| compound | system | functional | remark | thermodynamic threshold energy at 0 K [eV] |
|---|---|---|---|---|
| gas-phase dissociative electron attachment e⁻ + CH3CF2 → CH2=CF2 + H⁻ | parent molecule: 1,1-difluoroethyl radical | ωB97M-V//ωB97X-D3(BJ) | not checked against measurements | 0.89 |
| gas-phase dissociative electron attachment e⁻ + TiCpF2 → TiCpF + F⁻ | - | ωB97M-V//ωB97X-D3(BJ) | not checked against measurements | 2.77 |
| gas-phase ion-pair formation e⁻ + InMeI → InMe⁺ + I⁻ + e⁻ | - | B2GP-PLYP-D3(BJ)//ωB97X-D3(BJ) | not checked against measurements | 6.10 |
| dissociative attachment of a free electron to NFCl (gas phase, products NF⁻ and Cl) | - | ωB97M-V//ωB97X-D3(BJ) | not checked against measurements | 1.80 |
| gas-phase electron-impact dissociative ionization e + Si(SiH$_3$)Cl$_2$ → SiCl$_2$⁺ + SiH$_3$ + 2e | - | B2GP-PLYP-D3(BJ)//ωB97X-D3(BJ) | not checked against measurements | 11.08 |
| the gas-phase dissociative ionization e⁻ + SiH2(C2H4) → SiH2⁺ + C2H4 + 2 e⁻ | - | CCSD(T)//ωB97X-D3(BJ) | not checked against measurements | 10.96 |
| the gas-phase dissociative electron attachment e⁻ + CoI(CO) → Co(CO)⁻ + I | - | ωB97M-V//ωB97X-D3(BJ) | not checked against measurements; unsure, as CCSD(T) disagrees; spin-contaminated | 2.86 |
| gas-phase dissociative electron attachment e⁻ + BCl(NMe2) → B(NMe2) + Cl⁻ | - | r²SCAN-D4//ωB97X-D3(BJ) | not checked against measurements | 0.57 |
| dissociative ionization of gas-phase AlBrI$_2$ by electron impact to give AlBrI⁺ + I + 2e⁻ | - | CCSD(T)//ωB97X-D3(BJ) | not checked against measurements | 10.67 |
| the gas-phase ion-pair formation e⁻ + Rh(hfac)(C2H4) → Rh(C2H4)⁺ + hfac⁻ + e⁻ | hfac: hexafluoroacetylacetonato | B2GP-PLYP-D3(BJ)//ωB97X-D3(BJ) | not checked against measurements | 6.95 |
| gas-phase dissociative electron attachment e⁻ + GaCl2(OMe) → GaCl2 + OCH3⁻ | - | B2GP-PLYP-D3(BJ)//ωB97X-D3(BJ) | not checked against measurements | 2.20 |
| dissociative ionization of gas-phase MoOBr$_2$ by electron impact to give MoOBr⁺ + Br + 2e⁻ | - | B2GP-PLYP-D3(BJ)//ωB97X-D3(BJ) | not checked against measurements | 11.99 |
| gas-phase dissociative ionization e⁻ + Si(NH2)(OMe)3 → Si(NH2)(OMe)2⁺ + OCH3 + 2 e⁻ | - | r²SCAN-D4//ωB97X-D3(BJ) | not checked against measurements | 10.87 |
| gas-phase dissociative ionization e⁻ + InMe2(OPh) → InMe(OPh) + CH3⁺ + 2 e⁻ | - | r²SCAN-D4//ωB97X-D3(BJ) | not checked against measurements | 12.53 |
| the gas-phase ion-pair formation e⁻ + Sn(OH)(dmap) → Sn(OH)⁻ + dmap⁺ (rearranged) + e⁻ | dmap: 1-dimethylamino-2-propoxo | ωB97M-V//ωB97X-D3(BJ) | not checked against measurements | 8.16 |
| gas-phase dissociative electron attachment e⁻ + Et2S → CH3CH2S + C2H5⁻ | parent molecule: diethyl sulfide | PBE0-D3(BJ)//ωB97X-D3(BJ) | not checked against measurements | 3.34 |
| appearance of Br⁺ from gaseous CClBr$_3$ under electron impact (co-products: CClBr$_2$ + 2 e⁻) | - | CCSD(T)//ωB97X-D3(BJ) | - | 13.93 |
| the gas-phase dissociative electron attachment e⁻ + CuI2 → CuI + I⁻ | - | B2GP-PLYP-D3(BJ)//ωB97X-D3(BJ) | not checked against measurements; the double hybrid and the other functionals disagree | -2.21 |
| gas-phase dissociative ionization e⁻ + ZrEtCl → ZrEt⁺ (rearranged) + Cl + 2 e⁻ | - | PBE0-D3(BJ)//ωB97X-D3(BJ) | not checked against measurements; a ground state's spin is unsure | 11.09 |
| gas-phase ion-pair formation e⁻ + AlMe(O2CH) → Al(O2CH)⁺ + CH3⁻ + e⁻ | - | B2GP-PLYP-D3(BJ)//ωB97X-D3(BJ) | not checked against measurements | 10.08 |
| dissociative attachment of a free electron to MoOBr$_3$ (gas phase, products MoOBr$_2$⁻ and Br) | - | r²SCAN-D4//ωB97X-D3(BJ) | not checked against measurements | 1.05 |
| dissociative ionization of gas-phase SiHBr$_3$ by electron impact to give SiHBr$_2$⁺ + Br + 2e⁻ | - | PBE0-D3(BJ)//ωB97X-D3(BJ) | not checked against measurements | 11.52 |
| the gas-phase ion-pair formation e⁻ + SnH3Cl → SnH3⁺ + Cl⁻ + e⁻ | - | r²SCAN-D4//ωB97X-D3(BJ) | not checked against measurements | 8.08 |
| gas-phase ion-pair formation e⁻ + MoCl3(NCMe) → MoCl2(NCMe)⁺ (rearranged) + Cl⁻ + e⁻ | NCMe: acetonitrile | r²SCAN-D4//ωB97X-D3(BJ) | not checked against measurements | 6.96 |
| gas-phase dissociative ionization e⁻ + TaCl4(NMe2) → TaCl3(NMe2)⁺ + Cl + 2 e⁻ | - | PBE0-D3(BJ)//ωB97X-D3(BJ) | not checked against measurements | 10.17 |
| gas-phase ion-pair dissociation e⁻ + CoOI$_2$ → CoOI⁺ (rearranged) + I⁻ + e⁻ | - | ωB97M-V//ωB97X-D3(BJ) | not checked against measurements; a ground state's spin is unsure | 6.90 |
| the gas-phase dissociative electron attachment e⁻ + MoO2Cl(NEtMe) → MoO2(NEtMe) + Cl⁻ | - | r²SCAN-D4//ωB97X-D3(BJ) | not checked against measurements | 0.89 |
| the gas-phase ion-pair formation e⁻ + SnBrI3 → SnBrI2⁺ + I⁻ + e⁻ | - | r²SCAN-D4//ωB97X-D3(BJ) | not checked against measurements | 7.12 |
| appearance of Br⁺ from gaseous LuBr$_2$ under electron impact (co-products: LuBr + 2 e⁻) | - | B2GP-PLYP-D3(BJ)//ωB97X-D3(BJ) | not checked against measurements | 15.42 |
| gas-phase electron-impact dissociative ionization e + Si(SiH$_3$)Cl$_3$ → SiCl$_3$⁺ + SiH$_3$ + 2e | - | CCSD(T)//ωB97X-D3(BJ) | not checked against measurements | 11.16 |
| appearance of O⁺ from gaseous ZrOI under electron impact (co-products: ZrI + 2 e⁻) | - | PBE0-D3(BJ)//ωB97X-D3(BJ) | not checked against measurements; a ground state's spin is unsure | 21.46 |
| the gas-phase ion-pair formation e⁻ + RhH2Cl → RhHCl⁺ (rearranged) + H⁻ + e⁻ | - | r²SCAN-D4//ωB97X-D3(BJ) | not checked against measurements; a species has a lower, rearranged form | 10.48 |